## a (001) superlattice of anatase TiO2 and HfO2, 5 and 1 cation planes in turn, stress-free, space group C2, the ideal anatase cell's axes a ≤ b
PBEsol on r2SCAN+rVV10 geometries results
remark: not checked against measurements
mean Ti Born charge Z* parallel to a: 6.58 e
average Born dynamical charge of Ti along b: 6.58 e
average Born effective charge of Ti along the c axis: 5.40 e
mean Hf Born charge Z* parallel to a: 5.07 e
average Born dynamical charge of Hf along b: 5.07 e
average Born effective charge of Hf along the c axis: 6.12 e

## rutile TiO2 with 1 Er for Ti and 1 interstitial H in 16 formula units, lowest arrangement found, stress-free, space group P1, the ideal rutile cell's axes a ≤ b
PBEsol on r2SCAN+rVV10 geometries results
remark: not checked against measurements; the rutile cell can't hold a distortion that may lower it
mean Ti Born charge Z* parallel to a: 5.96 e
average Born dynamical charge of Ti along b: 6.05 e
average Born effective charge of Ti along the c axis: 7.31 e
mean Er Born charge Z* parallel to a: 4.44 e
average Born dynamical charge of Er along b: 4.53 e
average Born effective charge of Er along the c axis: 4.88 e

## 8-formula-unit perovskite CaTiO3 supercell with 4 K for Ca and 4 Nb for Ti, single stress-free SQS cell, P1, axes apc ≤ bpc ≤ cpc
PBEsol on r2SCAN+rVV10 geometries results
remark: not checked against measurements
mean Ti Born charge Z* parallel to a: 7.17 e
average Born dynamical charge of Ti along b: 6.71 e
average Born effective charge of Ti along the c axis: 5.99 e
mean Nb Born charge Z* parallel to a: 8.24 e
average Born dynamical charge of Nb along b: 8.25 e
average Born effective charge of Nb along the c axis: 7.33 e

## anatase-phase TiO2 with 1 Bi substituted for Ti and 1 H inserted interstitially in a cell of 16 formula units, zero-stress geometry in Pm, lowest-energy atomic arrangement found, directions of the perfect anatase cell, taking a ≤ b
PBEsol on r2SCAN+rVV10 geometries results
remark: not checked against measurements
mean Ti Born charge Z* parallel to a: 6.40 e
average Born dynamical charge of Ti along b: 6.23 e
average Born effective charge of Ti along the c axis: 5.53 e
mean Bi Born charge Z* parallel to a: 5.06 e
average Born dynamical charge of Bi along b: 4.59 e
average Born effective charge of Bi along the c axis: 4.88 e

## (110)-oriented BaTiO3/BaZrO3 perovskite superlattice, alternating layers 1 and 1 cation planes thick, unstressed, P4mm structure, pseudocubic setting with a ≤ b
PBEsol on r2SCAN+rVV10 geometries results
remark: not checked against measurements
mean Ti Born charge Z* parallel to a: 6.25 e
average Born dynamical charge of Ti along b: 6.25 e
average Born effective charge of Ti along the c axis: 4.85 e
mean O Born charge Z* parallel to a: -3.05 e
average Born dynamical charge of O along b: -3.05 e
average Born effective charge of O along the c axis: -2.75 e

## anatase TiO2 with 1 Y for Ti and 1 P for Ti in 16 formula units, lowest arrangement found, stress-free, space group Pm, the ideal anatase cell's axes a ≤ b
PBEsol on r2SCAN+rVV10 geometries results
remark: not checked against measurements
mean Ti Born charge Z* parallel to a: 6.78 e
average Born dynamical charge of Ti along b: 5.84 e
average Born effective charge of Ti along the c axis: 5.24 e
mean Y Born charge Z* parallel to a: 3.42 e
average Born dynamical charge of Y along b: 4.60 e
average Born effective charge of Y along the c axis: 4.91 e